When ScGaN2 (P3m1) is calculated with DFT-r2SCAN, the lattice parameter a is 3.373 Å and the c-axis length is 5.266 Å.